Calculated properties

RPBE on r2SCAN geometries predicts that B_Ni in a-Ni50Ta50 (mean over sites) (remark: not checked against measurements; a learned potential made the glass; only 2 sites gave a value; sites were chosen for an easy hop of the host's atom) has an energy gained on bringing a Ni vacancy from far away to a neighbouring site of 0.40 eV and an activation barrier for a jump into an adjacent vacant Ni site of 1.25 eV.